According to SevenNet-l3i5 (machine-learned potential), ZnCuTiMg in No. 216 (+3% biaxial strain parallel to (110)) has an energy relative to the unstrained cell of 12.53 meV/atom and a mean in-plane stress, positive in tension of 4.050 GPa.
At the SevenNet-l3i5 (machine-learned potential) level, Nb2MoCo in P4/mmm (+1.2% uniaxial strain along [001]) (remark: without LO-TO splitting) shows a highest zone-center phonon frequency of 215 cm⁻¹.